Ni3Se2(10-11) [R32]/FeGa3(001) [P4_2/mnm] interface by r2SCAN+rVV10 with HSE06 band edges (remark: this method failed a lab check: a barrier's change between two metals on one substrate) -> n-type SBH 0.40 eV, p-type SBH 0.52 eV
F-43m GaP(110) on Fm-3m K2SiF6(110) by r2SCAN+rVV10 with HSE06 band edges -> valence band offset (GaP relative to K2SiF6) 5.43 eV, conduction band offset (GaP relative to K2SiF6) -2.56 eV
BaS(100) [Fm-3m] on YInO3(10-10) [P6_3cm] by r2SCAN+rVV10 -> work of separation W_sep 1.56 J/m2, closest atomic contact across the interface 2.59 angstrom, interface dipole potential -0.64 eV
Pd2Si(0001) [P-62m] on IrSi(010) [Pnma] by r2SCAN+rVV10 -> work of separation W_sep 3.34 J/m2, closest atomic contact across the interface 2.25 angstrom, work function of Pd2Si minus that of IrSi -0.31 eV
AlP(001) contacted by Pd3P by r2SCAN with HSE06 band edges (remark: this method failed its lab check) -> n-type SBH 0.74 eV, p-type SBH 1.52 eV
AlN(000-1) contacted by WP2 by r2SCAN with HSE06 band edges (remark: this method failed its lab check) -> n-type SBH 2.38 eV, p-type SBH 3.23 eV
Ni2Si(001) [Pnma] on Cu2SiS3(010) [Cc] by r2SCAN+rVV10 (remark: this method failed a lab check: work of separation) -> work of separation W_sep 1.99 J/m2
ZrGe on InAlAs2(001) by r2SCAN with HSE06 band edges (remark: this method failed its lab check) -> n-type SBH 0.36 eV, p-type SBH 1.00 eV
Na(110) deposited on Li-ended LiAlO2(101) (γ-LiAlO2 structure) by r2SCAN+rVV10 (remark: this method failed a lab check: a work of adhesion's change between two substrates) -> work of separation W_sep 0.44 J/m2, metal–substrate work of adhesion Wa (not exceeding 2σ_metal) 0.44 J/m2, angle of contact 46 deg
Be replacing Al or Ga at the interface of Al0.5Ga0.5As grown on GaAs(001), at a coverage of 1.56 × 10¹⁴ atoms cm⁻² by r2SCAN -> energy at the Ga site in bulk Al0.5Ga0.5As relative to the main interface site 0.17 eV, energy at the Al site in bulk Al0.5Ga0.5As relative to the main interface site 0.16 eV
GaP(110) [F-43m] on SrN6(001) [Fddd] by r2SCAN+rVV10 -> work of separation W_sep 0.57 J/m2, closest atomic contact across the interface 2.09 angstrom, interface dipole potential 0.11 eV
N in place of As at the interface of In0.5Al0.5As on In0.5Ga0.5As(001), 0.72×10¹⁴ per cm² by r2SCAN -> E(solute at interface) − E(solute in bulk In0.5Ga0.5As) -0.67 eV, E(solute at interface) − E(solute in bulk In0.5Al0.5As) -0.01 eV, shift of the VBO and CBO (In0.5Al0.5As − In0.5Ga0.5As) 0.01 eV
substitutional Te on the As site at the TiN(001)/In0.5Ga0.5As(001) interface, at a coverage of 1.44 × 10¹⁴ atoms cm⁻² by HSE06 (remark: an idealized interface; the same calculation in r2SCAN failed its lab check on Si and Ge) -> energy at the As site in bulk In0.5Ga0.5As relative to the main interface site 1.18 eV, relative energy ΔE at the substitutional As site in the third atomic layer of In0.5Ga0.5As (main interface site taken as zero) 0.81 eV, energy difference ΔE for As-site substitution in the first In0.5Ga0.5As atomic layer, measured from the main interface site 0.00 eV
RuSe2(100) [Pa-3] on BaZrO3(100) [Pm-3m] by r2SCAN+rVV10 -> work of separation W_sep 0.71 J/m2, closest atomic contact across the interface 2.92 angstrom, interface dipole potential -0.25 eV
InSe(0001) [R3m] on TlBiTe2(0001) [R-3m] by r2SCAN+rVV10 with HSE06 band edges -> conduction band offset (InSe relative to TlBiTe2) -0.44 eV
InAs(110) [F-43m] on Si3Ge(112) [P-4m2] [diamond structure (110)] by r2SCAN+rVV10 with HSE06 band edges -> valence band offset (InAs relative to Si3Ge) -0.54 eV, conduction band offset (InAs relative to Si3Ge) -1.07 eV